Calculations on a single germanium vacancy near the boundary between SiO$_{2}$ and (001) Si$_{0.75}$Ge$_{0.25}$ pseudomorphically strained to silicon (6.1 Å into Si$_{0.75}$Ge$_{0.25}$ from interface no. 2, site having 1 Ge and 3 Si atoms as bonding partners) with HSE06 (remark: one site in one model; a nearby site is lower; a lower state of another sort isn't counted; not converged with the cell's size; this method missed its lab check) yield an E(-1/-2) − E$_{V}$, with E$_{V}$ of amorphous SiO$_{2}$ of 5.16 eV and a separation between the amorphous SiO$_{2}$ conduction-band edge and the -1/-2 trap level, E$_{C}$ − E$_{t}$ of 2.31 eV.

Calculations on interstitial O near the interface of SiO2 on the polar faces of 4H-SiC (0.7 Å into the amorphous SiO2 from interface 1, the Si face, (0001), of 4H-SiC against SiO2, bonded to 1 C + 1 Si at charge +2, bonded to 1 Si at charge -2) with HSE06 (remark: one site in one model; one charge is only metastable; this method missed its lab check) yield an E(0/-2) − E$_{V}$, with E$_{V}$ of amorphous SiO$_{2}$ of 5.81 eV, a separation between the amorphous SiO$_{2}$ conduction-band edge and the 0/-2 trap level, E$_{C}$ − E$_{t}$ of 1.66 eV, an ε(-1/-2) − E$_{VBM}$, 4H-SiC of 3.28 eV, an E$_{C}$ − E(-1/-2) for 4H-SiC of -0.14 eV, an E(-1/-2) − E$_{V}$, with E$_{V}$ of amorphous SiO$_{2}$ of 5.49 eV and a separation between the amorphous SiO$_{2}$ conduction-band edge and the -1/-2 trap level, E$_{C}$ − E$_{t}$ of 1.98 eV.

Calculations on N-vacancy defect near the interface between SiO$_{2}$ and GaN(1$\bar{1}$00) (6.2 Å deep in GaN, measured from interface 1, 4-fold coordinated by Ga) with HSE06 (remark: one site in one model; a metastable level; this method missed its lab check) yield an E(+2/+1) − E$_{V}$, with E$_{V}$ of amorphous SiO$_{2}$ of 1.30 eV and a separation between the amorphous SiO$_{2}$ conduction-band edge and the +2/+1 trap level, E$_{C}$ − E$_{t}$ of 6.17 eV.